compound & case & method & remark & result \\
\hline
decomposition of surface-bound BH$_{2}$F to surface-bound BH$_{2}$ and fluorine adatom on Rh(100) & - & harmonic transition-state theory on r²SCAN+rVV10//rev-vdW-DF2 & the same calculation in rev-vdW-DF2 missed its lab check on barriers; the path may rise further; only an estimate, as no saddle converged; further bonds break past the saddle & log10 k$_{f}$(200 °C) in s⁻¹ 12.0; log10 k$_{f}$(300 °C) in s⁻¹ 12.0; log10 k$_{f}$(400 °C) in s⁻¹ 12.0; log10 of the reverse rate constant in s⁻¹ at 300 °C, per site at unit coverages -3.4; log10 γ at 300 °C, γ = reaction probability per gas-surface collision -0.6 \\
reaction SiH3N(CH3)2* → N(CH3)2* + SiH3* on Si-terminated CoSi2(111) precovered with 2.7 Me-amd per nm² & 1.49 nm² cell, Me-amd: N,N'-dimethylacetamidinate & harmonic transition-state theory on RPBE//rev-vdW-DF2 & an adsorbed state may be short-lived; the layer has a lower arrangement that the search missed; the layer rearranges into a higher form than its reference, and a lower one may exist; only an estimate, as no saddle converged; may be too fast, as any rise to the separated fragments isn't counted; the reactant is unbound in this method, so this means little & log10 k$_{f}$(200 °C) in s⁻¹ -14.7; log10 k$_{f}$(300 °C) in s⁻¹ -10.3; log10 k$_{f}$(400 °C) in s⁻¹ -7.3 \\
reaction Ni(dmap)2* → Ni(dmap)* + dmap* on Ni/Si-terminated NiSi(111) precovered with 3.9 CH3 per nm² & 1.54 nm² cell, dmap: 1-dimethylamino-2-propoxide & harmonic transition-state theory on rev-vdW-DF2 & this method missed its lab check on clean surfaces' barriers; a bond is so stretched that an adsorbate may be little more than its pieces; the barrier may be far too high, as the path may not begin at the reactant's lowest pose; the saddle has no imaginary mode on a rigid slab; the layer rearranges into a higher form than its reference, and a lower one may exist; DFT didn't follow the whole path; may be too fast, as any rise to the separated fragments isn't counted & log10 k$_{f}$(200 °C) in s⁻¹ -10.8; log10 k$_{f}$(300 °C) in s⁻¹ -6.8; log10 k$_{f}$(400 °C) in s⁻¹ -4.0 \\
reaction Ru(CH3C(O)CHC(CH2)O)(acac)(CO)2* → Ru(acac)(CO)2* + CH3C(O)CHC(CH2)O* on Al/Ru-terminated RuAl(110) & acac: acetylacetonate & harmonic transition-state theory on RPBE//rev-vdW-DF2 & the barrier may be far too high, as the path may not begin at the reactant's lowest pose & log10 k$_{f}$(200 °C) in s⁻¹ 13.0; log10 k$_{f}$(300 °C) in s⁻¹ 13.1; log10 k$_{f}$(400 °C) in s⁻¹ 13.1; log10 of the reverse rate constant in s⁻¹ at 300 °C, per site at unit coverages 2.5 \\
Ir(cod)(Cp)* → Ir(cyclo[CH$_{2}$CH$_{2}$CHCHCH$_{2}$CHCHCH])(Cp)* + H* on Ir(100) & cod: 1,5-cyclooctadiene & harmonic transition-state theory on rev-vdW-DF2 & this method missed its lab check on barriers & log10 k$_{f}$(200 °C) in s⁻¹ 6.3; log10 k$_{f}$(300 °C) in s⁻¹ 7.4; log10 k$_{f}$(400 °C) in s⁻¹ 8.2; log10 γ at 300 °C, γ = reaction probability per gas-surface collision 0.0 \\
CH$_{3}$CH(CH$_{3}$)OH* → CH$_{3}$CH(CH$_{3}$)O* + H* on Ru(0001) precovered with 2.0 CH$_{2}$CHCHCH$_{2}$/nm² & A = 1.02 nm² & harmonic transition-state theory on r²SCAN+rVV10//rev-vdW-DF2 & the same calculation in rev-vdW-DF2 missed its lab check on clean surfaces' barriers; may be too fast, as any rise to the separated fragments isn't counted & log10 k$_{f}$(200 °C) in s⁻¹ 9.0; log10 k$_{f}$(300 °C) in s⁻¹ 9.7; log10 k$_{f}$(400 °C) in s⁻¹ 10.2 \\
reaction AlH(Me-amd)* → Al(Me-amd)* + H* on Ni(111) & Me-amd: N,N'-dimethylacetamidinate & harmonic transition-state theory on r²SCAN+rVV10//rev-vdW-DF2 & the same calculation in rev-vdW-DF2 missed its lab check on barriers; no saddle, as the path falls straight to the products & log10 k$_{f}$(200 °C) in s⁻¹ 11.9; log10 k$_{f}$(300 °C) in s⁻¹ 12.3; log10 k$_{f}$(400 °C) in s⁻¹ 12.6; log10 of the reverse rate constant in s⁻¹ at 300 °C, per site at unit coverages 4.4 \\
the reaction AlI3* → AlI2* + I* on Al/Sc-terminated Al3Sc(111) precovered with 16.4 Al per nm² & 1.16 nm² cell & harmonic transition-state theory on optB88-vdW//rev-vdW-DF2 & the same calculation in rev-vdW-DF2 missed its lab check on clean surfaces' barriers; the surface itself rearranges; the layer rearranges into a lower form than its reference; an adsorbed state may be short-lived; counts from the reactant's rearranged layer; may be too fast, as any rise to the separated fragments isn't counted & log10 k$_{f}$(200 °C) in s⁻¹ 12.6; log10 k$_{f}$(300 °C) in s⁻¹ 12.5; log10 k$_{f}$(400 °C) in s⁻¹ 12.5 \\
SiH$_{2}$Cl$_{2}$* → SiH$_{2}$Cl* + Cl* over Si-terminated NbSi$_{2}$(10$\bar{1}$2) in the presence of 7.8 CH$_{3}$O per nm² & A = 1.53 nm² & harmonic transition-state theory on rev-vdW-DF2 & this method missed its lab check on clean surfaces' barriers; the surface itself rearranges; an adsorbed state may be short-lived; it may split as it lands; the layer rearranges into a higher form than its reference, and a lower one may exist; only an estimate, as no saddle converged; further bonds break past the saddle & log10 k$_{f}$(200 °C) in s⁻¹ -4.6; log10 k$_{f}$(300 °C) in s⁻¹ -2.0; log10 k$_{f}$(400 °C) in s⁻¹ -0.1 \\
decomposition of surface-bound Pt(C$_{2}$H$_{5}$)F$_{5}$ to surface-bound Pt(C$_{2}$H$_{4}$)F$_{5}$ and hydrogen adatom on Pt(111) & - & harmonic transition-state theory on optB88-vdW//rev-vdW-DF2 & the same calculation in rev-vdW-DF2 missed its lab check on barriers; further bonds break past the saddle & log10 k$_{f}$(200 °C) in s⁻¹ 1.9; log10 k$_{f}$(300 °C) in s⁻¹ 3.7; log10 k$_{f}$(400 °C) in s⁻¹ 5.0; log10 of the reverse rate constant in s⁻¹ at 300 °C, per site at unit coverages 6.4 \\
elementary step H$_{2}$* + Br* → HBr* + H* on HfN(100) with mixed Hf/N termination & - & harmonic transition-state theory on RPBE//rev-vdW-DF2 & a lower path, on which other bonds change too, may exist; freeing the products takes more than this barrier; the path's real top is probably higher; probably too high; only an estimate, as no saddle converged; a reactant or product has no intact minimum & log10(k$_{f}$/s⁻¹) at 200 °C, per site at unit coverages -7.6; log10(k$_{f}$/s⁻¹) at 300 °C, per site at unit coverages -4.1; log10(k$_{f}$/s⁻¹) at 400 °C, per site at unit coverages -1.6 \\
formation of Ti(CH$_{3}$)Cl$_{2}$* and SiCl* from Ti(CH$_{3}$)Cl$_{3}$* and Si* on the Si/Ti-terminated Ti$_{5}$Si$_{3}$ (0001) facet & - & harmonic transition-state theory on r²SCAN+rVV10//rev-vdW-DF2 & the same calculation in rev-vdW-DF2 missed its lab check on barriers; run without spin, with rev-vdW-DF2's change with spin added; the program warned about an electronic state; the barrier may be too low, as DFT didn't follow the whole path & log10(k$_{f}$/s⁻¹) at 200 °C, per site at unit coverages 3.0; log10(k$_{f}$/s⁻¹) at 300 °C, per site at unit coverages 4.7; log10(k$_{f}$/s⁻¹) at 400 °C, per site at unit coverages 5.9; log10 of the reverse rate constant in s⁻¹ at 300 °C, per site at unit coverages 0.2 \\
the reaction AlH(CH3)2* → Al(CH3)2* + H* on Al-terminated γ-TiAl(110) precovered with 3.7 CH3CH(CH3)O per nm² & 1.37 nm² cell & harmonic transition-state theory on rev-vdW-DF2 & this method missed its lab check on clean surfaces' barriers; an adsorbed state may be short-lived; the layer rearranges into a higher form than its reference, and a lower one may exist; the search may have missed a lower arrangement of the layer; the barrier may be far too high, as the top wasn't joined to the reactant; no saddle, as the path falls straight to the products; further bonds break past the saddle & log10 k$_{f}$(200 °C) in s⁻¹ 7.5; log10 k$_{f}$(300 °C) in s⁻¹ 8.4; log10 k$_{f}$(400 °C) in s⁻¹ 9.1 \\
reaction Ni(tmeda)(C2H5)Cl* → Ni(tmeda)(C2H4)Cl* + H* on Al-terminated NiAl(100) & tmeda: tetramethylethylenediamine & harmonic transition-state theory on rev-vdW-DF2 & this method missed its lab check on barriers; a bond is so stretched that an adsorbate may be little more than its pieces; a pose with a barely broken bond is lower; the path may rise further; only an estimate, as no saddle converged & log10 k$_{f}$(200 °C) in s⁻¹ 11.9; log10 k$_{f}$(300 °C) in s⁻¹ 12.2; log10 k$_{f}$(400 °C) in s⁻¹ 12.4 \\
reaction Mo(C6H6)2* → Mo(cyclo[CCHCHCHCHCH])(C6H6)* + H* on Si-terminated tetragonal MoSi2(112) & - & harmonic transition-state theory on r²SCAN+rVV10//rev-vdW-DF2 & the same calculation in rev-vdW-DF2 missed its lab check on barriers; the barrier may be too low, as DFT didn't follow the whole path; the barrier may be far too high, as the top wasn't joined to the reactant; no saddle, as the path falls straight to the products & log10 k$_{f}$(200 °C) in s⁻¹ 8.8; log10 k$_{f}$(300 °C) in s⁻¹ 9.5; log10 k$_{f}$(400 °C) in s⁻¹ 10.0; log10 of the reverse rate constant in s⁻¹ at 300 °C, per site at unit coverages -12.1 \\
reaction SiH$_{3}$CH$_{3}$* → SiH$_{2}$CH$_{3}$* + H* on Ni-terminated δ-Ni$_{2}$Si(100) (axes b < a < c) precovered with 5.7 CO per nm² & A = 1.05 nm² & harmonic transition-state theory on optB88-vdW//rev-vdW-DF2 & the same calculation in rev-vdW-DF2 missed its lab check on clean surfaces' barriers; the layer rearranges into a higher form than its reference, and a lower one may exist; no saddle was found on the path & log10 k$_{f}$(200 °C) in s⁻¹ 12.4; log10 k$_{f}$(300 °C) in s⁻¹ 12.6; log10 k$_{f}$(400 °C) in s⁻¹ 12.8; log10 of the reverse rate constant in s⁻¹ at 300 °C, per site at unit coverages 13.1; log10 of the unblocked reaction probability per gas-surface encounter at 300 °C (no blocking by the layer) 0.0 \\
reaction Pt(CH3)3(Cp)* → Pt(CH3)3* + (Cp)* on Si-terminated PtSi(011) (axes b < a < c) precovered with 2.5 H per nm² & A = 1.58 nm² & harmonic transition-state theory on rev-vdW-DF2 & this method missed its lab check on clean surfaces' barriers; the path may rise further; only an estimate, as no saddle converged; may be too fast, as any rise to the separated fragments isn't counted & log10 k$_{f}$(200 °C) in s⁻¹ 9.8; log10 k$_{f}$(300 °C) in s⁻¹ 10.3; log10 k$_{f}$(400 °C) in s⁻¹ 10.6 \\
AlBr$_{2}$Cl* → AlBrCl* + Br* on the Al-terminated D0₂₃ ZrAl$_{3}$(110) surface & - & harmonic transition-state theory on RPBE//rev-vdW-DF2 & - & log10 k$_{f}$(200 °C) in s⁻¹ 12.1; log10 k$_{f}$(300 °C) in s⁻¹ 12.2; log10 k$_{f}$(400 °C) in s⁻¹ 12.2; log10 of the reverse rate constant in s⁻¹ at 300 °C, per site at unit coverages 10.0; log10 γ at 300 °C, γ = reaction probability per gas-surface collision 0.0 \\
reaction Al(N(CH3)2)I* → Al(N(CH3)2)* + I* on Al/Cu-terminated η2-CuAl(001) (axes b < c < a) & - & harmonic transition-state theory on optB88-vdW//rev-vdW-DF2 & the same calculation in rev-vdW-DF2 missed its lab check on barriers & log10 k$_{f}$(200 °C) in s⁻¹ 8.1; log10 k$_{f}$(300 °C) in s⁻¹ 8.8; log10 k$_{f}$(400 °C) in s⁻¹ 9.4; log10 of the reverse rate constant in s⁻¹ at 300 °C, per site at unit coverages 9.6 \\
surface reaction H$_{2}$* + F* ⟶ HF* + H* over mixed Al–Rh-terminated RhAl(110) with 9.9 nm⁻² of preadsorbed F & A = 1.01 nm² & harmonic transition-state theory on optB88-vdW//rev-vdW-DF2 & the same calculation in rev-vdW-DF2 missed its lab check on clean surfaces' barriers; the surface itself rearranges; it may split as it lands; the layer rearranges into a lower form than its reference; the layer has a lower arrangement that the search missed; the barrier may be too high, as the path starts above the reactants' lowest state; the search may have missed a lower arrangement of the layer; may include a further rebuilding of the surface; only an estimate, as no saddle converged & log10(k$_{f}$/s⁻¹) at 200 °C, per site at unit coverages -0.6; log10(k$_{f}$/s⁻¹) at 300 °C, per site at unit coverages 1.7; log10(k$_{f}$/s⁻¹) at 400 °C, per site at unit coverages 3.4 \\
dissociation of adsorbed WF$_{6}$ into WF$_{5}$* and F* on Si-terminated WSi$_{2}$(112) (tetragonal phase) bearing 3.2 N(CH$_{3}$)$_{2}$ per nm² & A = 1.24 nm² & harmonic transition-state theory on rev-vdW-DF2 & this method missed its lab check on clean surfaces' barriers; may be too fast, as any rise to the separated fragments isn't counted & log10 k$_{f}$(200 °C) in s⁻¹ 9.0; log10 k$_{f}$(300 °C) in s⁻¹ 9.6; log10 k$_{f}$(400 °C) in s⁻¹ 9.9 \\
surface decomposition of Al(CH$_{3}$)Cl* to Al(CH$_{3}$)* + Cl* on the Al termination of Ni$_{2}$Al$_{3}$(10$\bar{1}$1) & - & harmonic transition-state theory on r²SCAN+rVV10//rev-vdW-DF2 & the same calculation in rev-vdW-DF2 missed its lab check on barriers & log10 k$_{f}$(200 °C) in s⁻¹ 12.6; log10 k$_{f}$(300 °C) in s⁻¹ 12.6; log10 k$_{f}$(400 °C) in s⁻¹ 12.6; log10 of the reverse rate constant in s⁻¹ at 300 °C, per site at unit coverages 7.5 \\
reaction MoO2(acac)2* → MoO2(acac)* + acac* on Mo(321) precovered with 1.2 acac per nm² & 1.67 nm² cell, acac: acetylacetonate & harmonic transition-state theory on RPBE//rev-vdW-DF2 & the barrier may be far too high, as the path may not begin at the reactant's lowest pose; DFT didn't follow the whole path; may be too fast, as any rise to the separated fragments isn't counted & log10 k$_{f}$(200 °C) in s⁻¹ 13.0; log10 k$_{f}$(300 °C) in s⁻¹ 13.1; log10 k$_{f}$(400 °C) in s⁻¹ 13.1; log10 of the unblocked reaction probability per gas-surface encounter at 300 °C (no blocking by the layer) 0.0 \\
reaction ZrCpCl3* + Si* → ZrCpCl2* + SiCl* on Si-terminated ZrSi2(021) (axes c < a < b) & - & harmonic transition-state theory on rev-vdW-DF2 & this method missed its lab check on barriers & log10(k$_{f}$/s⁻¹) at 200 °C, per site at unit coverages 6.5; log10(k$_{f}$/s⁻¹) at 300 °C, per site at unit coverages 7.5; log10(k$_{f}$/s⁻¹) at 400 °C, per site at unit coverages 8.2; log10 of the reverse rate constant in s⁻¹ at 300 °C, per site at unit coverages 2.1 \\
reaction Al(iPr-amd)(CH3)* → Al(CH3)* + iPr-amd* on Al/Cu-terminated θ-CuAl2(101) & iPr-amd: N,N'-diisopropylacetamidinate & harmonic transition-state theory on optB88-vdW//rev-vdW-DF2 & the same calculation in rev-vdW-DF2 missed its lab check on barriers; the surface itself rearranges & log10 k$_{f}$(200 °C) in s⁻¹ -1.4; log10 k$_{f}$(300 °C) in s⁻¹ 0.9; log10 k$_{f}$(400 °C) in s⁻¹ 2.6; log10 of the reverse rate constant in s⁻¹ at 300 °C, per site at unit coverages 3.8 \\
reaction CCHCHCHCC* → CCHCHCHC* + C* on Si-terminated TiSi(210) (axes b < c < a) & - & harmonic transition-state theory on RPBE//rev-vdW-DF2 & - & log10 k$_{f}$(200 °C) in s⁻¹ 0.4; log10 k$_{f}$(300 °C) in s⁻¹ 2.7; log10 k$_{f}$(400 °C) in s⁻¹ 4.2 \\